DFT results

rev-vdW-DF2 on r2SCAN+rVV10 geometries predicts that the system of one B atom and a single unsupported 1H-WS2 sheet without defects (atom at the site where it lands) (remark: bonds of the sheet break open) has a total spin magnetic moment of 1 μ_B. DFT-HSE06 predicts that an N dangling bond (backed by two Si) with added H near the interface of SiO2 on Si3N4 (model 2) (1.6 Å into the amorphous Si3N4 from interface 2) (remark: one site in one model) has a total spin magnetisation in charge state +1 of 1 μ_B and a largest Hirshfeld-projected spin on any one atom, an N atom, charge state +1 of 0.54 μ_B. DFT-HSE06 gives Al2SiO5/GaN(0001) interface with a nearby nitrogen vacancy (depth 4.1 Å in GaN, interface 1 = Ga-polar (0001) GaN meeting Al2SiO5, 4 Ga nearest neighbours) (remark: one site in one model) a total spin magnetisation in charge state -1 of 0.00 μ_B and a nearest Ga–Ga spacing across the vacancy for q = -1 of 2.65 angstrom. DFT-HSE06 predicts that F-for-S substitution in suspended single-layer penta-PdS2 (remark: such sites, shapes and spins missed their lab check) has a N_↑ − N_↓ (q = +1) of 0.0 μ_B, a nearest-neighbor distance of the F atom (to S) in the +1 charge state of 1.76 angstrom, a Bader charge of F for the defect in charge state +1 of -0.65 e, a N_↑ − N_↓ (q = 0) of 1 μ_B, a nearest-neighbor distance of the F atom (to Pd) in the 0 charge state of 2.09 angstrom and a Bader charge of F for the defect in charge state 0 of -0.68 e.